clean TiN(100) surface, ordered monolayer of the amine C18H39N (R-NH2 → RNH2*, R = octadecyl), 3.2 molecules per nm², 2 per cell
functional: BEEF-vdW on rev-vdW-DF2 geometries
remark: this kind of calculation missed its lab check; such changes were mostly too negative
change in work function on coating: -1.35 eV